Computed values

When Fe3Pt4PdNi4 (space group Pm) is calculated with GGA-PBEsol, the lattice constant a is 5.220 Å, the lattice constant b is 3.754 Å and the lattice constant c is 8.169 Å.
We ran WC on a (10-10)-oriented SrSiV2O8 surface (space group P-3) (film thickness 13.8 Å) and found that its theoretical band gap is 2.60 eV.
When Sc2Pt4SiGe (space group Amm2) is calculated with r²SCAN, the density is 12.41 g/cm³, the mean distance to the nearest neighbour is 2.548 Å, the lattice constant a is 7.052 Å, the lattice constant b is 3.689 Å, the lattice constant c is 9.987 Å and the mean distance from Si to its 9 nearest neighbours is 2.603 Å.
We ran r²SCAN on neutral V_{O} (site 1 of 6) in ordered Mg0.5Zn0.5O (space group Cm) (36 atoms per supercell) and found that its mean outward shift of the defect site's first shell of neighbours is -0.046 Å and its largest shift of a host atom is 0.312 Å.
When Ni2C (space group I4/mcm) is calculated with HSE (remark: doubtful), the volume is 8.9 Å³ per atom.
When neutral Se_{S} (site 1 of 2) in Cd3Zn3S4Se2 (space group P1) (36 atoms per supercell) is calculated with DSH, the theoretical widest gap near the Fermi level is 2.793 eV and the theoretical gap between filled and empty levels is 2.793 eV.
We ran GGA-PBEsol on Rh2Cu5NiPd4 (space group I4mm) and found that its net magnetic moment is 0.16 μB per atom.
When a neutral Sr vacancy in Sr2Au4AlSn3 (space group P-4m2) (30-atom cell) is calculated with WC, the density of states within about 0.4 eV of the Fermi level is 0.427 states/eV per atom.